First-principles data

rhombohedral In2O3(0001) slab, 4.9 Å thick by DFT (PBE) -> EA 4.48 eV; vs experiment: In2O3 (Ia-3): electron affinity 4.3 eV
Hf1 O5 Te1 (space group Pnma) by DFT (LDA) (remark: doubtful) -> orientationally averaged effective hole mass (harmonic average) 1.744 m_e